compound  system  method  remark  transition level above valence band of 4H-SiC (0/-2) [eV]  transition level above valence band of 4H-SiC (-1/-2) [eV]
V_O near the interfaces of SiO<sub>2</sub> on the two polar faces of 4H-SiC  0.7 Å into the amorphous SiO2 from interface 2, the C face, (000-1), of 4H-SiC against SiO2, at a site bonded to 1 C + 1 Si  r2SCAN  one site in one model; one charge is only metastable; the defect moves or rebonds away from this site; the same calculation in HSE06 missed its lab check  3.09  2.79